{"compound": "HfZr5N5", "space_group": "C2/m", "system": "(100) surface, 9.6 Å film", "method": "GGA-PBEsol", "remark": "doubtful", "DOS near EF (about ±0.2 eV) [states/eV per atom]": 0.560}
{"compound": "BaAuP", "space_group": "P63/mmc, hexagonal", "system": "Sn-for-P substitution, dopant: Sn, 25%", "method": "HSE", "DOS near EF (about ±0.4 eV) [states/eV per atom]": 0.187}
{"compound": "TiPdNiAl", "space_group": "F-43m", "method": "HSE", "remark": "doubtful: it includes the strain energy of another functional's geometry", "formation energy [eV atom⁻¹]": -0.73}
{"compound": "ZrNb2N3", "space_group": "P-6m2, hexagonal", "system": "O-for-N substitution (site 1 of 3), 1-in-24 replacement", "method": "SevenNet-l3i5 (machine-learned potential)", "substitution energy E_sub [eV]": -1.20}
{"compound": "Zr3Ti3Ir2", "space_group": "R32, rhombohedral", "method": "PET-OMat-S (machine-learned potential)", "remark": "doubtful: the cell is unstable against strain in DFT", "incompressibility [GPa]": 150}
{"compound": "Be2SSe", "space_group": "P-4m2, tetragonal", "system": "As-for-S substitution, dopant: As, 25%", "method": "GAM", "remark": "doubtful", "total spin magnetic moment of the cell [μB]": 0.446, "highest spin moment of any atom [μB]": 0.114}
{"compound": "NaBC", "space_group": "P-6m2, hexagonal", "method": "GGA-PBEsol", "hole effective mass (harmonic mean over directions) [m₀]": 0.360, "isotropic shear modulus μ (Hill approximation) [GPa]": 110.8, "Hill-averaged Young's modulus [GPa]": 262.9, "C11 [GPa]": 496.7, "C12 [GPa]": 75.42, "C13 [GPa]": 3.50}
{"compound": "PtAl4Si", "space_group": "R-3m, rhombohedral", "system": "neutral Si interstitial, supercell size: 24 atoms", "method": "r²SCAN", "maximum host-atom displacement [Å]": 0.312}
{"compound": "LaBiO3", "space_group": "R-3, rhombohedral", "system": "(10-11)-oriented surface, t_film = 10.2 Å", "method": "HSE", "theoretical band gap [eV]": 3.89}
{"compound": "Mg14YSn", "space_group": "Amm2, orthorhombic", "system": "Ag-for-Mg substitution (site 4 of 7), 1-in-42 replacement", "method": "r²SCAN", "DOS near EF (about ±0.4 eV) [states/eV per atom]": 0.430}
{"compound": "Co2AgCu", "space_group": "I4/mmm, tetragonal", "system": "(100)-oriented surface, t_film = 3.6 Å", "method": "GGA-PBEsol", "magnetization M [μ_B/atom]": 0.94}
{"compound": "MgNiZn11", "space_group": "P-1, triclinic", "system": "neutral Zn monovacancy (next to 2 Mg, 1 Ni and 9 Zn), supercell size: 26 atoms", "method": "AM05", "DOS near EF (about ±0.4 eV) [states/eV per atom]": 0.291}
{"compound": "VPO4F", "space_group": "P-1", "system": "neutral P vacancy, 28-atom cell, from the pure elements", "method": "r²SCAN", "remark": "doubtful", "energy of formation [eV]": 8.27}
{"compound": "Y2Pt6P", "space_group": "R-3m, rhombohedral", "system": "(10-11)-oriented surface, t_film = 14.0 Å", "method": "HSE", "theoretical band gap [eV]": 0.00}
{"compound": "CuI3", "space_group": "P-1, triclinic", "method": "r²SCAN+D3(BJ)-ATM", "DOS near EF (about ±0.4 eV) [states/eV per atom]": 0.535}
{"compound": "AlB2-type MgB2", "system": "(10-11)-oriented surface, t_film = 10.6 Å", "method": "optB86b-vdW", "remark": "doubtful: it includes the strain energy of another functional's geometry", "surface energy per unit area [J/m²]": 2.09}